First-principles data

| formula | system | method | remark | result |
|---|---|---|---|---|
| an interstitial O2 molecule in amorphous Ga-Zn oxide (Ga:Zn = 1:1) | charge -2, as a peroxide ion, with O bonded to Zn at 1.99 Å, and O bonded to Ga at 1.91 Å, Zn at 2.06 Å | DFT-r2SCAN | a learned potential made the glass | O–O bond length 1.497 Å; harmonic frequency of the defect's highest localized mode with the host clamped 850 cm^-1; average partial charge of that oxygen from Bader analysis -0.72 e |
| gas-phase dissociative ionization e⁻ + ZnMePh → ZnMe + Ph⁺ + 2 e⁻ | - | PBE0-D3(BJ)//ωB97X-D3(BJ) | not checked against measurements | 0 K thermochemical limit for the reaction 11.65 eV |
| cleavage of the Ge–H bond in the Ge(SiH$_{3}$)(OH)$_{2}$–H cluster model of SiGe by OH⁻ in aqueous solution | 3 further explicit waters, etchant at 1 mol/L, associative path | DLPNO-CCSD(T)/CBS//B3LYP-D4 plus ωB97M-V/SMD solvation | this method missed its lab check | relative free energy of the product complex (PC) at 25 °C, with the sum of the isolated reactants set to zero -13.4 kJ/mol |
| the gas-phase reaction PtCl2(cod) → PtCl2 + cod | cod: 1,5-cyclooctadiene | a collision-limit estimate on PBE0-D3(BJ) | not checked against measurements; spin-orbit coupling is treated only roughly | log10 of the upper limit to the high-pressure-limit rate constant (s⁻¹) at 200 °C -14.8; log10 of the upper limit to the high-pressure-limit rate constant (s⁻¹) at 300 °C -8.9; log10 of the upper limit to the high-pressure-limit rate constant (s⁻¹) at 400 °C -4.7 |
| the gas-phase dissociation CHBr3⁺ (rearranged) → CBr3⁺ + H | - | ωB97M-V//ωB97X-D3(BJ) | not checked against measurements | energy change on dissociation at 0 K 1.66 eV |
| electron-impact fragmentation of As(SH)$_{3}$ gas into the positive ion As(SH)$_{2}$⁺ and the negative ion SH⁻ | - | ωB97M-V//ωB97X-D3(BJ) | not checked against measurements | 0 K thermochemical limit for the reaction 7.58 eV |
| transition state for diffusion of N into the Al-terminated θ-CuAl2(001) surface | the most weakly bound atom of an adsorbed layer of 5.5 N atoms/nm² (4 per cell), with the others left on the surface, between its most stable site up to 2.15 Å deep and that 2.15 to 4.3 Å deep | rev-vdW-DF2 | - | largest shift in a host atom's position caused by all nitrogen atoms in the cell 1.07 Å; host-lattice strain energy per cell due to all N atoms 1.96 eV |
| lone silver adatom on suspended monolayer 1H-WS$_{2}$ with a tungsten monovacancy | - | r2SCAN+rVV10 | not checked against measurements; leaving the opening costs more | ΔE‡ for passage through the sheet, relative to the landing site 0.02 eV |